{"compound": "clean (10-10) surface of wurtzite ZnO", "system": "surface Zn atom (bonded to 3 O, and to Cl of the adsorbate; level with the adsorbate-free surface's top heavy atom) beside reacted BCl3 (split into BCl2 (on O and Zn) and Cl (on Zn)), coverage 0.75 per nm²", "method": "r²SCAN ΔSCF on r²SCAN+rVV10 geometries", "remark": "its lab check passed, but had no case like this; its calibration, in a metal, may not carry over; other products may be lower", "BE(Zn 2p3/2) relative to E_vac of the surface prior to adsorption (single-line experimental calibration) [eV]": 1026.41}